DFT results

Crystal, Symmetry, System, Theory, Result, expt.
Zn₃TeSe₂, Cc, -, r2SCAN+rVV10, crystallographic density D_x 5.50 g cm⁻³; formation energy ΔE_cp relative to the most competing phases 14 meV/atom; E_coh per atom 2.88 eV/atom, -
HfIrCu intermetallic, Cmcm, -, r²SCAN, crystallographic density D_x 14.97 g cm⁻³; formation energy ΔE_cp relative to the most competing phases 27 meV/atom; E_coh per atom 6.47 eV/atom; total density of states (TDOS) at E_F 0.58 per eV per atom, -
ErAgSn, P63mc, -, r2SCAN+rVV10, crystallographic density D_x 9.55 g cm⁻³; formation energy ΔE_cp relative to the most competing phases -88 meV/atom; total density of states (TDOS) at E_F 0.13 per eV per atom, -
Cu4Ga, I4/m, -, r²SCAN, crystallographic density D_x 8.96 g cm⁻³; E_coh per atom 3.76 eV/atom; total density of states (TDOS) at E_F 0.291 per eV per atom, -
Sc5AsSe5, C2/m, -, r2SCAN+rVV10, crystallographic density D_x 4.84 g cm⁻³; formation energy ΔE_cp relative to the most competing phases -2 meV/atom; E_coh per atom 5.34 eV/atom; total density of states (TDOS) at E_F 0.33 per eV per atom, -
FeSi-type CrSi, -, -, r²SCAN, crystallographic density D_x 5.39 g cm⁻³; formation energy ΔE_cp relative to the most competing phases 70 meV/atom; E_coh per atom 4.25 eV/atom; total density of states (TDOS) at E_F 0.39 per eV per atom, density 5.38 g/cm³ (B20)
Bi2MnSe4, R-3m, -, r2SCAN+rVV10, crystallographic density D_x 7.08 g cm⁻³; formation energy ΔE_cp relative to the most competing phases 15 meV/atom; E_coh per atom 3.32 eV/atom, -
yttrium ruthenium oxide (Y₅Ru₂O₁₂), C2/m, -, r²SCAN, crystallographic density D_x 5.60 g cm⁻³; formation energy ΔE_cp relative to the most competing phases -27 meV/atom; E_coh per atom 6.55 eV/atom, -
palladium tin tungsten oxide (PdSn₇W₈O₃₂), C2, -, r2SCANh, crystallographic density D_x 7.41 g cm⁻³; formation energy ΔE_cp relative to the most competing phases 91 meV/atom, -
yttrium rhodium germanide (Y₂Rh₃Ge), R-3m, -, r²SCAN, crystallographic density D_x 8.77 g cm⁻³; formation energy ΔE_cp relative to the most competing phases -13 meV/atom; E_coh per atom 5.67 eV/atom; total density of states (TDOS) at E_F 0.53 per eV per atom, -
Cu2Ga2Se3S, C2, -, r2SCAN+rVV10, crystallographic density D_x 5.37 g cm⁻³; formation energy ΔE_cp relative to the most competing phases 4 meV/atom; E_coh per atom 3.78 eV/atom, -
Ag3ScCl6, R-3, -, r2SCAN+rVV10, crystallographic density D_x 4.19 g cm⁻³; formation energy ΔE_cp relative to the most competing phases 19 meV/atom; E_coh per atom 3.55 eV/atom, -
Ce3Bi2S, P-3m1, -, r²SCAN, crystallographic density D_x 7.71 g cm⁻³; E_coh per atom 4.66 eV/atom; total density of states (TDOS) at E_F 3.10 per eV per atom, -
magnesium mercury cadmium selenide (MgHg₂CdSe₄), I-42m, -, r2SCAN+rVV10, crystallographic density D_x 6.32 g cm⁻³; formation energy ΔE_cp relative to the most competing phases 28 meV/atom; E_coh per atom 2.58 eV/atom, -
Mo7Cr, R-3m, -, r²SCAN, crystallographic density D_x 9.82 g cm⁻³; formation energy ΔE_cp relative to the most competing phases 59 meV/atom; E_coh per atom 5.29 eV/atom; total density of states (TDOS) at E_F 0.41 per eV per atom, -
hexagonal ZnS, -, -, r²SCAN, crystallographic density D_x 4.13 g cm⁻³; formation energy ΔE_cp relative to the most competing phases -598 meV/atom; E_coh per atom 3.18 eV/atom, "density 4.09 g/cm³ (wurtzite 2H, X-ray density); ZnS (phase not stated): cohesive energy 145.8 kcal/mol, or 3.161 eV per atom (atomization energy per formula unit)"
Y2Si3O3N4, P-421m, -, GGA-PBEsol, crystallographic density D_x 4.34 g cm⁻³; formation energy ΔE_cp relative to the most competing phases 42 meV/atom, -
BaCdGeTe₄, Ama2, -, r2SCAN+rVV10, crystallographic density D_x 5.41 g cm⁻³; formation energy ΔE_cp relative to the most competing phases 19 meV/atom; E_coh per atom 3.31 eV/atom, -
calcium aluminum niobium oxide (Ca₂AlNbO₆), Fm-3m, -, r2SCAN+rVV10, crystallographic density D_x 4.39 g cm⁻³; formation energy ΔE_cp relative to the most competing phases 53 meV/atom; E_coh per atom 6.50 eV/atom, -
BiMg2VO6, Cmcm, -, r²SCAN, crystallographic density D_x 5.07 g cm⁻³; formation energy ΔE_cp relative to the most competing phases 6 meV/atom; E_coh per atom 5.22 eV/atom, "density 5.093 g/cm³ (single crystal, calculated from X-ray cell, single-crystal X-ray diffraction)"
cadmium zinc platinum telluride (Cd₈Zn₃PtTe₁₂), P1, without spin polarization, r2SCAN+rVV10, crystallographic density D_x 6.12 g cm⁻³; E_coh per atom 2.59 eV/atom, -
Cr₂Ru intermetallic, Fd-3m, -, r²SCAN, crystallographic density D_x 9.40 g cm⁻³; formation energy ΔE_cp relative to the most competing phases 218 meV/atom; E_coh per atom 4.21 eV/atom; total density of states (TDOS) at E_F 0.77 per eV per atom, -
La₃GaOS₅, Pnma, -, r²SCAN, crystallographic density D_x 5.00 g cm⁻³; formation energy ΔE_cp relative to the most competing phases -10 meV/atom; E_coh per atom 5.58 eV/atom, -
HfMnAs, Pnma, -, r2SCAN+rVV10, crystallographic density D_x 10.84 g cm⁻³; formation energy ΔE_cp relative to the most competing phases -16 meV/atom; E_coh per atom 5.20 eV/atom; total density of states (TDOS) at E_F 0.54 per eV per atom, -
barium iron nitride (Ba₃Fe₃N₅), P-1, -, r²SCAN, crystallographic density D_x 5.80 g cm⁻³; formation energy ΔE_cp relative to the most competing phases 19 meV/atom; E_coh per atom 4.56 eV/atom; total density of states (TDOS) at E_F 0.19 per eV per atom, -
calcium manganese germanide (CaMn₂Ge₂), I4/mmm, -, r²SCAN, crystallographic density D_x 5.19 g cm⁻³; formation energy ΔE_cp relative to the most competing phases -75 meV/atom; E_coh per atom 3.78 eV/atom; total density of states (TDOS) at E_F 0.25 per eV per atom, -
Ba₁₆Co₁₅SbO₄₈, P-1, -, r2SCAN+U, crystallographic density D_x 6.11 g cm⁻³; formation energy ΔE_cp relative to the most competing phases 10 meV/atom, -
tantalum tungsten silicide (TaW₂Si₆), C222, -, r²SCAN, crystallographic density D_x 9.68 g cm⁻³; formation energy ΔE_cp relative to the most competing phases 55 meV/atom; E_coh per atom 6.07 eV/atom; total density of states (TDOS) at E_F 0.21 per eV per atom, -
lanthanum iridium oxide (La₄Ir₆O₁₉), I23, -, r²SCAN, crystallographic density D_x 8.98 g cm⁻³; formation energy ΔE_cp relative to the most competing phases 19 meV/atom; E_coh per atom 5.78 eV/atom, -
thallium telluride (Tl₂Te₃), Cc, -, r2SCAN+rVV10, crystallographic density D_x 7.51 g cm⁻³; formation energy ΔE_cp relative to the most competing phases 41 meV/atom; E_coh per atom 2.60 eV/atom, "density 7.988 g/cm³ (monoclinic, X-ray density, X-ray diffraction)"
α-Fe2O3, R-3c, -, r2SCAN+rVV10, crystallographic density D_x 5.36 g cm⁻³; E_coh per atom 5.41 eV/atom, "density 5.27 g/cm³ (hematite, X-ray), cohesive energy 2404.3 kJ/mol, or 4.9838 eV per atom (standard enthalpy of atomisation at 298 K)"
titanium zinc nitride (Ti₂ZnN), P6₃/mmc, -, r²SCAN, crystallographic density D_x 5.58 g cm⁻³; formation energy ΔE_cp relative to the most competing phases 37 meV/atom; E_coh per atom 5.04 eV/atom; total density of states (TDOS) at E_F 0.47 per eV per atom, -